Simulation summary

bare Co(0001), ordered monolayer of the carboxylic acid C12H25NO2 (R-COOH → RCOO* + ½ H2, R = 11-aminoundecyl), 5.44 molecules per nm², 2 per cell | rev-vdW-DF2 (remark: this kind of calculation missed its lab check; such tilts were far too large) | tail tilt ⟨θ⟩ from the surface normal 24 deg
wolfram in No. 229, randomly distributed substitutional Zr on W sites, concentration of 6.0 per 100 host sites | DFT-PBEsol | ρ_calc 18.8 g/cc | volume change relative to the perfect crystal with the same number of lattice sites (uncertainty at least 0.5 percentage points) 1.6 %
hydroxylated bixbyite In2O3(111), with 3.4 bridging OH per nm², reaction O-H* + O-InCl2* → (O)2InCl* + HCl (later ligand exchange; following O-H* + InCl3 → O-InCl2* + HCl; the grafted In is bonded to one O and one OH of the surface), 1.78 nm² cell | HSE06-D3(BJ)//r²SCAN+rVV10 (remark: r2SCAN+rVV10 missed its lab check on barriers) | reaction barrier 2.43 eV | backward barrier from an intermediate 0.16 eV | energetic span δE, max(E_j − E_i) with state j after state i, desorption included 2.85 eV
reaction Ru(chd)(CO)3* → Ru(CO)3* + chd* on Al-terminated RuAl(100) precovered with 14.9 Al per nm², 1.61 nm² cell, chd: 1,3-cyclohexadiene | RPBE//rev-vdW-DF2 (remark: the layer is metastable; DFT didn't follow the whole path) | transition-state energy relative to the gas-phase reactant 1.81 eV
α-Al2O3 in R-3c, La on Al's site next to interstitial O, charge -1, spin 1/2, about C1 symmetry, nucleus: La with 10 O at 2.16 to 2.97 Å, part of the defect, 2.44 Å from the atom with the most spin | r²SCAN on HSE06 geometries (remark: this charge is never the stable one; the isotropic part lacks core polarization) | isotropic hyperfine constant a_iso of ¹³⁹La -1.16 MHz | anisotropic HF constant b of ¹³⁹La (defined by A∥ = a + 2b) 4.18 MHz
gas-phase dissociation TeCl(NEt2) → TeCl + NEt2 | PBE0-D3(BJ)//ωB97X-D3(BJ) (remark: not checked against measurements) | bond dissociation energy at 0 K 1.90 eV
Si4O5N2 glass, reaction Si-N + HCl → Si-Cl + H-N of one molecule with one Si-N bond, one scissile bond of 1.62 Å selected for a low-lying transition state, with 4 N around the target Si and 2 Si around the leaving N, whose other bond is at 142° to it | rev-vdW-DF2 on r²SCAN+rVV10 geometries (remark: barely checked against measurements; a learned potential made the glass; probably about 0.2 eV too low, to judge by coupled cluster on molecules; the attacked bond doesn't fully break) | ΔE‡ (relative to the separated gas molecule and glass) -0.34 eV
hydroxylated m-HfO2(-111) with 2.3 terminal OH, 2.3 bridging OH and 2.3 H2O per nm², S atom (bonded to H and C, and to Hf of the surface) of intact adsorbed EtSH, areal coverage of 0.76 per square nanometer | r²SCAN on r²SCAN+rVV10 geometries | S Bader charge (ground state) -0.09 e | Bader charge on core-ionised S, counting the hole's positive charge -0.09 e | gain in QTAIM electron population of the adsorbate due to the core hole (exaggerates the charge transfer) 0.18
a-In-Ga-O (cation ratio In:Ga = 2:1), O atom (bonded to 3 In; 3.61 Å from the defect) at an O vacancy (charge +2; the missing O was bonded to 2 In and 1 Ga; nearest metals In at 2.2 Å, In at 2.2 Å, Ga at 2.9 Å, In at 3.1 Å and Ga at 3.2 Å) | DFT-r2SCAN (remark: such values missed their lab check; a learned potential made the glass) | nuclear quadrupole coupling constant C_Q of ¹⁷O 6.30 MHz | EFG asymmetry parameter η 0.22
diamond-cubic Ge in Fd-3m, interstitial Pt, neutral | DFT-HSE06 (remark: from a small supercell, whose images affect the defect strongly; rough, as an atom is too loosely held to be harmonic) | on-site force constant of Pt along the softest direction 1.6 eV/Å² | on-site force constant of Pt along the intermediate principal axis 7.5 eV/Å² | largest eigenvalue of the on-site force-constant matrix of Pt 7.5 eV/Å²
hydrogen-terminated silicon (110) with one Si-H bond per top-layer atom, etch step (*Si)(*SiH)Si(OH)2 + H2O(g) + H2O(g) → (*Si)Si(OH)3 + *SiH2 + H2O(g) (H2O breaking the Si-Si chain bond, with a second H2O as the proton's relay; once the site has reacted with 1 H2O), computational cell spanning 1.25 nm² in the surface plane | r²SCAN+rVV10 (remark: not checked against measurements) | energy change on co-adsorbing the two unreacted molecules (negative means bound) -1.02 eV | E(separated products) − E(separated reactants) -0.34 eV | energy of the adsorbed products relative to the separated reactants -0.51 eV | E_des of the gaseous product 0.16 eV
a shorted capacitor of polar (Pca21) Hf0.5Zr0.5O2 (001) between Si-ended CoSi2(001) electrodes, 8 cation planes thick, ordered alloy, fluorite-type CoSi2 strained to fit the film, abrupt single-domain model, polarization counted from cubic fluorite, with 1/2 O removed and 1/2 N added for each outermost cation at its top interface, polarized away from the top interface | PBEsol on r²SCAN+rVV10 geometries (remark: not checked against measurements; the electrode is strained by up to 5.1%; includes any change in the interface's reconstruction) | energy change from the stoichiometric interface (relative to O2 and N2 at 0 K, uncorrected) 2.97 eV per O replaced
bare (10-10)-oriented β-Si3N4 surface, Cl atom (in BCl2; bonded to B; one of 2 alike) of reacted BCl3 (split into BCl2 (on N) and Cl (on Si)), areal coverage of 0.76 per square nanometer | PBEsol ΔSCF on r²SCAN+rVV10 geometries (remark: its lab check passed, but had no case like this; other products may be lower) | Cl 2p3/2 BE (vs. E_vac of the adsorbate-free surface, one-point calibration to experiment) 205.35 eV
amorphous In-Ga-Zn oxide (In:Ga:Zn = 2:1:3), In atom (bonded to 5 O; 2.29 Å from the defect) at an O vacancy (charge +2; the missing O was bonded to 3 In and 1 Zn; nearest metals In at 2.3 Å, In at 2.3 Å, In at 2.4 Å, Zn at 2.8 Å and Zn at 3.3 Å) | DFT-r2SCAN (remark: not checked against measurements; a learned potential made the glass; without the cell's charged background, about 0.2 eV higher per unit of positive charge; with the core hole its sign may differ) | ΔE_B(In 1s, initial state) with respect to the pristine-film In average 0.21 eV | defect-induced initial-state shift in the In 1s binding energy of the same atom 0.05 eV
interstitial O near the orthorhombic Hf0.5Zr0.5O2(100)/amorphous Al2O3 interface, 0.6 Å into the orthorhombic Hf0.5Zr0.5O2 from interface 1, bonded to 1 Al + 1 Hf + 1 O + 1 Zr at charge +2, bonded to 1 Al + 1 Hf + 1 Zr at charge -2 | DFT-HSE06 (remark: one site in one model; a metastable level; the defect moves or rebonds away from this site; this method missed its lab check; includes rebonding) | Franck–Condon level for the -1 → -2 charge change, measured up from the VBM of orthorhombic Hf0.5Zr0.5O2 4.15 eV | E_relax after vertical transition (-1 → -2) 2.06 eV | Franck–Condon level for the -2 → -1 charge change, measured up from the VBM of orthorhombic Hf0.5Zr0.5O2 0.57 eV | E_relax after vertical transition (-2 → -1) 1.52 eV | configuration coordinate displacement ΔQ for the -1/-2 transition 7.1 amu^½ Å
HF-mediated In–N bond scission in the InN model cluster In(OH)2(H2O)-NHIn(OH)2(H2O) in water, explicit solvation by 3 further H2O, 1 mol dm⁻³ etchant, mechanism in which the metal first coordinates the new ligand | r²SCAN-D4/SMD//B3LYP-D4 (remark: this method missed its lab check; includes the metal's uptake of water; the metal may hold too few waters; forms with a further bridge, which can be much lower, were left out) | relative Gibbs energy of the pre-reactive complex (25 °C, separated reactants as zero) -73.4 kJ mol⁻¹ | ΔG_TS2 (In-N breaking + H transfer, T = 25 °C, relative to the free reactants) -23.3 kJ mol⁻¹ | Gibbs free energy of the product complex relative to the separated reactants at 25 °C -93.0 kJ mol⁻¹
the aqueous reaction HF + GeH2F(SiH3) → GeH2F2 + SiH4, undissociated molecules at 1 mol/L in pure water, no explicit solvent | ωB97M-V/SMD//B3LYP-D4 (remark: checked against only a few measurements; the continuum hydrates HF too weakly) | Gibbs free energy of reaction at 25 °C -60.2 kJ mol⁻¹ | electronic reaction energy ΔE -52.4 kJ mol⁻¹
Ta5N6 in No. 193, V_N–F complex | DFT-r2SCAN (remark: not checked against measurements; the real crystal is probably full of vacancies, unlike this ideal one) | log10 of the vacancy concentration per host atom required to trap 50% of the F at 100 °C -36.7 | log10 of the vacancy concentration per host atom required to trap 50% of the F at 400 °C -20.6 | log10 of the vacancy concentration per host atom required to trap 50% of the F at 800 °C -13.2
bare Ta(110) slab, adsorbed product of the step Et* → CH2=CH2* + H* (earlier: Et is adsorbed alone), areal coverage of 0.81 per square nanometer | r²SCAN on r²SCAN+rVV10 geometries (remark: the product may have lower forms) | work function of the adsorbate-covered surface 4.46 eV
amorphous In-Zn oxide (In:Zn = 1:3), In atom (bonded to 5 O at 2.06 to 2.28 Å), defect-free, quenched sample 5 | HSE06 on r²SCAN geometries (remark: such values missed their lab check, which had only other elements; a learned potential made the glass) | indium-115 quadrupolar coupling C_Q -238 MHz
breaking of the Si–P bond of cluster SiH2(OH)–PH2 (model of phosphorus-doped Si) by NH2O⁻ ions in water, 3 additional explicit water molecules, 1 M etchant, associative mechanism | r²SCAN-D4/SMD//B3LYP-D4 (remark: this method missed its lab check) | ΔG‡(25 °C, largest rise from reactants or any earlier minimum) 32.8 kJ mol⁻¹ | log10(k_Eyring/s⁻¹) per bond at 25 °C with 1 mol/L etchant 7.0
diamond (carbon), substitutional manganese, charge 0, spin 1/2, about D2d symmetry, nucleus: C with 4 C at 1.54 Å, 3.57 Å from the atom with the most spin, mean of 2 alike | r²SCAN on HSE06 geometries | integrated spin magnetization in the atom's Voronoi volume 0.000 electrons
wet-etch reaction in which aqueous OH⁻ breaks the Ge-Ge bond of germanium modeled as a GeH2(GeH3)-GeH3 cluster, +1 explicit H2O, [etchant] = 1 M, direct attack, no adduct formed | ωB97M-V/C-PCM//B3LYP-D4 (remark: this method missed its lab check; no saddle was found, so a constrained structure stands in for it; with so few waters the separated reactants lie too high, so the etchant seems too reactive) | TS1 Gibbs energy minus the sum of the isolated reactant Gibbs energies (Ge-O formation, Ge-Ge scission, T = 25 °C) 45.4 kJ mol⁻¹
OsAl in No. 221, chemical (antisite) disorder, degree of long-range order 0.00 on a scale from 0 (random) to 1 (ordered), ferromagnetic initial guess | DFT-PBEsol (remark: the lattice partly rebuilt itself on relaxing; a cell changed shape, which a film might not allow; relaxed without spin) | average local moment magnitude 0.00 Bohr magnetons | highest absolute value of the atom-resolved magnetic moments m_i 0.00 Bohr magnetons
monoclinic (P21/c) HfO2 with Si on 6.25% of the cation sites and Sn on 6.25% of the cation sites, stress-free, one quasi-random Hf28Si2Sn2O64 cell | DFT-PBEsol (remark: not checked against measurements; the polar phase is strongly distorted) | ΔE relative to the polar Pca2_1 phase -44.7 meV per formula unit
one-layer MoS2 bearing 1.4 added H atoms per nm², recoil ejection of SH from the surface, COM kick to SH along the outward normal, E_recoil = 3.371 eV, 3 S-Mo bonds to slab, group's S at depth 1.06 Å from topmost atom, A_cell = 1.40 nm², T = 0 K, one run | r²SCAN molecular dynamics | net spin moment inside the atomic spheres of the SH at 13.64 fs 0.00 Bohr magnetons | net spin moment inside the atomic spheres of the SH at 26.84 fs 0.00 Bohr magnetons | net spin moment inside the atomic spheres of the SH at 46.64 fs 0.00 Bohr magnetons | net spin moment inside the atomic spheres of the SH at 71.46 fs 0.30 Bohr magnetons | net spin moment inside the atomic spheres of the SH at 106.66 fs 0.44 Bohr magnetons
gas-phase dissociative ionization e⁻ + W(vtms)(CO)4 → W(vtms)(CO)3⁺ + CO + 2 e⁻, vtms: vinyltrimethylsilane | PBE0-D3(BJ)//ωB97X-D3(BJ) (remark: not checked against measurements) | thermochemical threshold at 0 K 8.74 eV
gas-phase proton-transfer reaction SiH2I2 + HBr → SiHBrI2 + H2 | transition-state theory with Eckart tunneling on ωB97M-V//ωB97X-D3(BJ) (remark: this method missed its lab check on rates) | log₁₀ reaction probability per collision (100 °C, high-pressure limit) -25.4 | log₁₀ reaction probability per collision (200 °C, high-pressure limit) -20.8 | log₁₀ reaction probability per collision (300 °C, high-pressure limit) -17.7 | log₁₀ reaction probability per collision (400 °C, high-pressure limit) -15.6
amorphous InGaZnO4 with a low mass density of 5.24 g cm⁻³, In atom (neighbours O at 2.08, 2.08 and 2.20 Å; nearest metal Zn at 3.04 Å; 4.01 Å from the defect) with the most spin in its sphere at an O vacancy holding one H (charge 0; as H on metal; the missing O was bonded to 2 Ga and 1 Zn; nearest metals Zn at 1.8 Å, Ga at 2.0 Å, Ga at 2.8 Å, Ga at 3.7 Å and Ga at 4.0 Å) | HSE06 on r²SCAN geometries (remark: not checked against measurements; a learned potential made the glass; this method's Ga and In couplings were 30 to 70% too small in two measured radicals; the isotropic part lacks core polarization; this form is never the stable one in HSE06) | isotropic ¹¹⁵In HFCC 6835 MHz | principal hyperfine parameter A_ii of ¹¹⁵In (smallest in magnitude) 6740 MHz | ¹¹⁵In hyperfine coupling tensor principal component (intermediate in magnitude) 6740 MHz | principal value of A(¹¹⁵In) with the largest magnitude 7025 MHz
4H-carborundum, phosphorus replacing silicon paired with a missing carbon atom, carbon and silicon sites both quasi-cubic, net magnetic moments of 1 and 0 μB for charge states +2 and +1 respectively, charge state +1 in a metastable configuration | HISS (remark: such values missed their lab check) | reorganisation energy λ for q = +2, starting at the q = +1 equilibrium geometry 0.50 eV | S_HR in charge state +2, from the geometry of charge state +1 9.3 | effective phonon frequency ħΩ for charge state +2 in the +2/+1 configuration coordinate diagram 47 meV | reorganisation energy λ for q = +1, starting at the q = +2 equilibrium geometry 0.48 eV | S_HR in charge state +1, from the geometry of charge state +2 8.9 | effective phonon frequency ħΩ for charge state +1 in the +2/+1 configuration coordinate diagram 48 meV
tetragonal (P42/nmc) ZrO2 with S on 1.56% of the anion sites, Zr32O63S supercell, zero stress | r²SCAN+rVV10 | average Bader charge of Zr 2.69 e | average Bader charge of O -1.35 e | average Bader charge of S -1.14 e
Ru(acac)2(CO)2 adsorbed on Ru(0001) precovered with 5.7 CO per nm², 1.59 nm² cell, acac: acetylacetonate | optB88-vdW//rev-vdW-DF2 (remark: the same calculation in rev-vdW-DF2 missed its lab check on clean surfaces) | adsorption energy, with more negative values meaning stronger binding -2.66 eV | change in adsorbate binding energy from the clean surface (positive = weakened, negative = strengthened) 0.10 eV